Computed values

We ran DFT-r2SCAN on an O atom (bonded to 1 In and 3 Zn; 3.54 Å from the defect) at an O vacancy (charge +2; the missing O was bonded to 4 Zn; nearest metals Zn at 2.1 Å, Zn at 2.5 Å, Zn at 2.6 Å, Zn at 2.7 Å and Zn at 3.7 Å) in amorphous ternary oxide containing indium and zinc in a mole ratio of 1 to 5 (remark: such values missed their lab check; a learned potential made the glass; includes a lasting rearrangement of the glass) and found that its ¹⁷O quadrupolar coupling constant C_Q is 3.45 MHz and its EFG asymmetry parameter η is 0.21.

When an O atom (bonded to 3 In and 1 Ga; 3.75 Å from the defect) at interstitial H (charge -1; as a hydroxyl; nearest metals Zn at 2.4 Å, Ga at 2.4 Å, Zn at 2.7 Å, In at 3.1 Å and In at 3.3 Å) in amorphous InGaZnO₄ (a-InGaZnO₄) is calculated with HSE06 on r²SCAN geometries (remark: such values missed their lab check; a learned potential made the glass; metals trap two of the electrons, and in HSE06 such forms are almost never as stable as charge +1; includes a lasting rearrangement of the glass), the ¹⁷O quadrupolar coupling constant C_Q is 4.59 MHz.

When an O atom (bonded to 1 Ga and 3 Zn; 2.78 Å from the defect) at an O vacancy (charge +2; the missing O was bonded to 1 Ga and 2 Zn; nearest metals Zn at 2.5 Å, Zn at 2.5 Å, Ga at 2.9 Å, Ga at 3.1 Å and Ga at 3.4 Å) in amorphous ternary oxide containing gallium and zinc in a mole ratio of 1 to 2 is calculated with LAK on r²SCAN geometries (remark: such values missed their lab check; a learned potential made the glass; includes a lasting rearrangement of the glass), the ¹⁷O quadrupolar coupling constant C_Q is -2.56 MHz.

When an O atom (bonded to 2 In and 1 Ga; 2.75 Å from the defect) at interstitial H (charge -1; as a hydroxyl; nearest metals In at 2.5 Å, Zn at 2.7 Å, In at 2.7 Å, In at 2.8 Å and Zn at 3.1 Å) in amorphous 3:1:1 indium-gallium-zinc oxide is calculated with HSE06 on r²SCAN geometries (remark: such values missed their lab check; a learned potential made the glass; it may ionize in a larger cell; metals trap two of the electrons, and in HSE06 such forms are almost never as stable as charge +1), the ¹⁷O quadrupolar coupling constant C_Q is 3.24 MHz.

We ran DFT-r2SCAN on an O atom (bonded to 2 Ga and 1 Zn; 2.66 Å from the defect) at an O vacancy (charge 0; the missing O was bonded to 3 Ga; nearest metals Ga at 1.4 Å, Ga at 1.6 Å, Ga at 3.3 Å, Zn at 3.3 Å and Zn at 3.3 Å) in amorphous 1:3:2 indium-gallium-zinc oxide (remark: such values missed their lab check; a learned potential made the glass) and found that its ¹⁷O quadrupolar coupling constant C_Q is 4.91 MHz and its EFG asymmetry parameter η is 0.60.

We ran HSE06 on r²SCAN geometries on an O atom (bonded to 3 Ga; 2.44 Å from the defect) at an O vacancy holding one H (charge +1; as H on metal; the missing O was bonded to 2 In and 2 Ga; nearest metals Ga at 1.8 Å, Ga at 2.2 Å, In at 2.3 Å, In at 2.7 Å and Ga at 3.5 Å) in amorphous ternary oxide containing indium and gallium in a mole ratio of 1 to 2 (remark: such values missed their lab check; a learned potential made the glass; includes a lasting rearrangement of the glass) and found that its ¹⁷O quadrupolar coupling constant C_Q is 3.40 MHz.

When an O atom (bonded to 4 Zn; 3.38 Å from the defect) at interstitial H (charge -1; as a hydroxyl; nearest metals Zn at 2.4 Å, Zn at 2.4 Å, Zn at 2.6 Å, Zn at 2.6 Å and Zn at 2.7 Å) in amorphous ternary oxide containing gallium and zinc in a mole ratio of 1 to 5 is calculated with LAK on r²SCAN geometries (remark: such values missed their lab check; a learned potential made the glass; metals trap two of the electrons, and in HSE06 such forms are almost never as stable as charge +1; includes a lasting rearrangement of the glass), the ¹⁷O quadrupolar coupling constant C_Q is -0.86 MHz.

When an O atom (bonded to 4 In; 3.68 Å from the defect) at an O vacancy holding one H (charge +1; as H on metal; the missing O was bonded to 3 In; nearest metals In at 2.2 Å, In at 2.2 Å, In at 2.3 Å, In at 3.8 Å and In at 3.8 Å) in amorphous In2O3 is calculated with DFT-r2SCAN (remark: such values missed their lab check; a learned potential made the glass), the ¹⁷O quadrupolar coupling constant C_Q is -3.17 MHz and the EFG asymmetry parameter η is 0.79.

When an O atom (bonded to 3 Ga at 1.80 to 2.17 Å) in amorphous ternary oxide containing gallium and zinc in a mole ratio of 2 to 1 (defect-free, quenched sample 1) is calculated with HSE06 on r²SCAN geometries (remark: such values missed their lab check; a learned potential made the glass), the ¹⁷O quadrupolar coupling constant C_Q is 5.48 MHz.

We ran r²SCAN with semicore states on an O atom (bonded to 2 In and 2 Ga at 1.95 to 2.27 Å) in amorphous ternary oxide containing indium and gallium in a mole ratio of 1 to 5 (defect-free, quenched sample 1) (remark: such values missed their lab check; a learned potential made the glass) and found that its ¹⁷O quadrupolar coupling constant C_Q is 3.26 MHz.

We ran DFT-r2SCAN on an O atom (bonded to 1 In and 3 Zn; 3.69 Å from the defect) at an O vacancy holding two H (charge 0; as two H on metals; the missing O was bonded to 2 In and 2 Zn; nearest metals Zn at 1.9 Å, In at 2.1 Å, In at 2.2 Å, Zn at 3.0 Å and Zn at 3.3 Å) in amorphous ternary oxide containing indium and zinc in a mole ratio of 1 to 2 (remark: such values missed their lab check; a learned potential made the glass) and found that its ¹⁷O quadrupolar coupling constant C_Q is -3.10 MHz and its EFG asymmetry parameter η is 0.21.

We ran DFT-r2SCAN on an O atom (bonded to 2 In and 1 Zn; 2.38 Å from the defect) at interstitial H (charge -1; as H on metal; nearest metals In at 1.8 Å, In at 2.2 Å, Zn at 2.4 Å, In at 2.5 Å and In at 3.1 Å) in amorphous 4:2:3 indium-gallium-zinc oxide (remark: such values missed their lab check; a learned potential made the glass; usually not the lowest form at this charge) and found that its ¹⁷O quadrupolar coupling constant C_Q is 5.27 MHz and its EFG asymmetry parameter η is 0.04.

We ran HSE06 on r²SCAN geometries on an O atom (bonded to 1 In and 2 Ga; 3.06 Å from the defect) at an O vacancy (charge 0; the missing O was bonded to 1 In and 2 Ga; nearest metals In at 1.6 Å, Ga at 1.7 Å, Ga at 2.9 Å, In at 3.1 Å and Zn at 3.4 Å) in amorphous 1:2:1 indium-gallium-zinc oxide (remark: such values missed their lab check; a learned potential made the glass; includes a lasting rearrangement of the glass) and found that its ¹⁷O quadrupolar coupling constant C_Q is 4.92 MHz.

We ran LAK on r²SCAN geometries on an O atom (bonded to 3 In and 1 Zn; 2.88 Å from the defect) at an O vacancy holding one H (charge +1; as H on metal; the missing O was bonded to 3 In; nearest metals In at 2.0 Å, In at 2.1 Å, In at 2.8 Å, In at 3.3 Å and In at 3.7 Å) in amorphous In-Zn oxide (In:Zn = 2:1) (remark: such values missed their lab check; a learned potential made the glass) and found that its ¹⁷O quadrupolar coupling constant C_Q is -1.69 MHz.

When an O atom (bonded to 1 In and 2 Ga at 1.86 to 2.21 Å) in amorphous 2:3:1 indium-gallium-zinc oxide (defect-free, quenched sample 2) is calculated with HSE06 on r²SCAN geometries (remark: such values missed their lab check; a learned potential made the glass), the ¹⁷O quadrupolar coupling constant C_Q is 5.17 MHz.

We ran DFT-r2SCAN on an O atom (bonded to 4 Zn; 2.96 Å from the defect) at an O vacancy holding two H (charge 0; as two H on metals; the missing O was bonded to 1 Ga and 3 Zn; nearest metals Ga at 1.9 Å, Zn at 2.0 Å, Zn at 2.0 Å, Zn at 2.3 Å and Ga at 3.4 Å) in amorphous 1:3:6 indium-gallium-zinc oxide (remark: such values missed their lab check; a learned potential made the glass) and found that its ¹⁷O quadrupolar coupling constant C_Q is -3.28 MHz and its EFG asymmetry parameter η is 0.20.

When an O atom (bonded to 2 In and 2 Zn; 3.46 Å from the defect) at an O vacancy (charge 0; the missing O was bonded to 2 In and 2 Zn; nearest metals Zn at 1.7 Å, Zn at 1.8 Å, In at 2.4 Å, In at 2.7 Å and Zn at 2.7 Å) in amorphous In-Ga-Zn oxide (In:Ga:Zn = 5:1:3) is calculated with DFT-r2SCAN (remark: such values missed their lab check; a learned potential made the glass; the sign means little, as η is near 1), the ¹⁷O quadrupolar coupling constant C_Q is 1.44 MHz and the EFG asymmetry parameter η is 0.99.

We ran HSE06 on r²SCAN geometries on an O atom (bonded to 4 In at 2.15 to 2.25 Å) in amorphous In-Ga-Zn oxide (In:Ga:Zn = 3:1:2) (defect-free, quenched sample 1) (remark: such values missed their lab check; a learned potential made the glass) and found that its ¹⁷O quadrupolar coupling constant C_Q is -2.93 MHz.

We ran HSE06 on r²SCAN geometries on an O atom (bonded to 4 Zn; 2.58 Å from the defect) at an O vacancy holding one H (charge +1; as H on metal; the missing O was bonded to 1 In and 3 Zn; nearest metals Zn at 1.9 Å, In at 2.1 Å, Zn at 2.3 Å, Zn at 2.8 Å and Zn at 3.2 Å) in amorphous ternary oxide containing indium and zinc in a mole ratio of 1 to 3 (remark: such values missed their lab check; a learned potential made the glass) and found that its ¹⁷O quadrupolar coupling constant C_Q is -2.02 MHz.

We ran LAK on r²SCAN geometries on an O atom (bonded to 2 In and 2 Zn; 2.83 Å from the defect) at an O vacancy holding one H (charge -1; as H on metal; the missing O was bonded to 1 In, 1 Ga and 2 Zn; nearest metals In at 1.9 Å, Ga at 1.9 Å, Zn at 2.4 Å, Zn at 2.4 Å and Zn at 3.4 Å) in amorphous In-Ga-Zn oxide (In:Ga:Zn = 2:1:3) (remark: such values missed their lab check; a learned potential made the glass; it may ionize in a larger cell; metals trap two of the electrons, and in HSE06 such forms are almost never as stable as charge +1) and found that its ¹⁷O quadrupolar coupling constant C_Q is 4.25 MHz.

When an O atom (bonded to 4 In at 2.12 to 2.36 Å) in amorphous ternary oxide containing indium and zinc in a mole ratio of 5 to 1 (defect-free, quenched sample 1) is calculated with r²SCAN with semicore states (remark: such values missed their lab check; a learned potential made the glass), the ¹⁷O quadrupolar coupling constant C_Q is 2.84 MHz.

When an O atom (bonded to 1 In, 1 Ga and 2 Zn at 1.90 to 2.18 Å) in amorphous 2:1:2 indium-gallium-zinc oxide (defect-free, quenched sample 1) is calculated with r²SCAN with semicore states (remark: such values missed their lab check; a learned potential made the glass), the ¹⁷O quadrupolar coupling constant C_Q is -2.74 MHz.

We ran DFT-r2SCAN on an O atom (bonded to 1 In and 2 Ga; 2.47 Å from the defect) at an O vacancy holding one H (charge -1; as H on metal; the missing O was bonded to 1 In and 2 Ga; nearest metals Zn at 1.7 Å, In at 1.8 Å, In at 2.3 Å, In at 2.4 Å and Ga at 3.5 Å) in amorphous 4:1:1 indium-gallium-zinc oxide (remark: such values missed their lab check; a learned potential made the glass; metals trap two of the electrons, and in HSE06 such forms are almost never as stable as charge +1) and found that its ¹⁷O quadrupolar coupling constant C_Q is 4.50 MHz and its EFG asymmetry parameter η is 0.81.

We ran LAK on r²SCAN geometries on an O atom (bonded to 2 In and 1 Zn; to 3 In and 1 Zn without the defect; 2.18 Å from the defect) at interstitial H (charge +1; as a hydroxyl; nearest metals Zn at 2.5 Å, In at 2.7 Å, In at 2.8 Å, In at 3.2 Å and In at 3.2 Å) in amorphous 2:1:1 indium-gallium-zinc oxide (remark: such values missed their lab check; a learned potential made the glass) and found that its ¹⁷O quadrupolar coupling constant C_Q is 2.44 MHz.

We ran HSE06 on r²SCAN geometries on an O atom (bonded to 2 In and 1 Ga; 3.41 Å from the defect) at interstitial H (charge -1; as a hydroxyl; nearest metals In at 2.6 Å, In at 2.8 Å, In at 2.9 Å, Ga at 3.0 Å and In at 3.1 Å) in amorphous 2:2:1 indium-gallium-zinc oxide (remark: such values missed their lab check; a learned potential made the glass; the structure isn't a minimum in HSE06; metals trap two of the electrons, and in HSE06 such forms are almost never as stable as charge +1; includes a lasting rearrangement of the glass) and found that its ¹⁷O quadrupolar coupling constant C_Q is 5.61 MHz.

We ran HSE06 on r²SCAN geometries on an O atom (bonded to 4 In at 2.09 to 2.48 Å) in amorphous ternary oxide containing indium and gallium in a mole ratio of 3 to 1 (defect-free, quenched sample 4) (remark: such values missed their lab check; a learned potential made the glass) and found that its ¹⁷O quadrupolar coupling constant C_Q is 3.65 MHz.